Simulation summary

Calculations on tetragonal Zn2AuCaGe [I4mm, #107] with HSE06 (remark: without LO-TO splitting) yield a highest-frequency Γ mode without LO–TO splitting of 217 cm⁻¹.